DFT results

| Formula | Space group | Functional | ρ [g/cm3] | Formation energy ΔE_cp relative to the most competing phases [meV/atom] | lab value |
|---|---|---|---|---|---|
| orthorhombic Y2FeSbO7 | Imma | r²SCAN+U | 5.79 | -2 | Y2FeSbO7 (pyrochlore, Fd-3m): density 5.811 g/cm³ (powder, calculated from X-ray cell) |